At the rev-vdW-DF2//r2SCAN+rVV10 level, the reaction O-H* + Si(nPr)Cl3 → O-Si(nPr)Cl2* + HCl (Si(nPr)Cl3 = trichloro(propyl)silane) on a-SiO2 slab with 4.1 surface OH per nm² (slab cell with a surface area of 1.45 nm²) (remark: not checked against measurements; one patch of a glass that a learned potential made; the slab has a lower form) shows a reaction energy with the products still adsorbed, referenced to the separated reactants of -0.90 eV, a reaction energy to the fully separated products, referenced to the separated reactants of -0.44 eV, an energy of the separated products relative to the separated reactants, with surface annealing of -0.60 eV and a reaction energy for desorption of the gaseous product of 0.46 eV.

According to optB88-vdW//rev-vdW-DF2, the dissociation of adsorbed CH2CNHC into adsorbed CH2CNC and H on Ru(0001) (remark: not checked against measurements) has a ΔE of reaction with adsorbates at infinite separation of 0.05 eV.